DFT results

We ran r2SCAN+rVV10 on B in place of Al paired with O in place of N at the 180° domain wall on (10-10) in wurtzite AlN (the zigzag inversion boundary IDB*, charge +1, defect at (0.333, 0.667, 0) and (0.333, 0.667, -0.5) of the non-polar parent's cell, one defect per 93 Å² of wall) and found that its shortest bond of O (in its preferred domain) is 1.84 Å and its Bader charge of O (in its preferred domain) is -1.75 e.

We ran r2SCAN+rVV10 on co-substituted Sc_Al–O_N pair at the 180° (11-20) DW in wurtzite-phase AlN (armchair inversion domain wall, net defect charge +1, positions (0.333, 0.667, 0) and (0.333, 0.667, -0.5) in the non-polar parent unit cell, 107 Å² of wall per defect pair) and found that its shortest bond of O (in its preferred domain) is 1.93 Å and its Bader charge of O (in its preferred domain) is -1.72 e.